DFT results

With vdW-DF-C09, we obtain for a neutral V-on-Nb antisite (next to 4 Mo and 4 Nb) in Nb2VMo (F-43m) (32-atom cell, from the pure elements) (remark: doubtful: it includes the strain energy of another functional's geometry) an energy of formation of 0.15 eV.
With r2SCAN, we obtain for a neutral vacant scandium site (VSc) (6-fold site) in Sc3BC3 (P4/mmm, no. 123) (28-atom host supercell, chemical potentials taken from the elemental phases) an energy of formation of 7.54 eV.
Calculations on neutral nitrogen at an interstitial site (N_i) in TaNb8 (I4/mmm, no. 139) (27-atom supercell, Ta-rich conditions) with PET-MAD-S 1.6 (machine-learned potential) yield an energy of formation of -2.80 eV.
With PET-OMat-S (machine-learned potential), we obtain for a neutral C interstitial in BaFeAl3 (Pm-3m) (35-atom cell, from the pure elements) an energy of formation of 1.47 eV.
With HSE06, we obtain for a neutral Te-on-Sn antisite (next to 1 Se and 5 Te) in Sn2Ge5Se3Te4 (P1) (28-atom cell, from the pure elements) (remark: doubtful: it includes the strain energy of another functional's geometry) an energy of formation of 0.86 eV.
With PBEsol, we obtain for neutral titanium on the zirconium site (TiZr) in ZrTiPd2Cu2Al2 (P-4m2, no. 115) (32-atom host supercell, chemical potentials taken from the elemental phases) an energy of formation of 0.27 eV.
With PET-OMat-S (machine-learned potential), we obtain for a neutral vacant copper site (VCu) in ScCu2O4 (I41/a, no. 88) (28-atom host supercell, chemical potentials taken from the elemental phases) an energy of formation of 1.97 eV.
With r2SCAN, we obtain for a neutral vacant phosphorus site (VP) (6-fold site) in FeCo6P4 (P-6m2, no. 187) (33-atom host supercell, chemical potentials taken from the elemental phases) (remark: not the ground state; doubtful: it includes the strain energy of another functional's geometry) an energy of formation of 2.34 eV.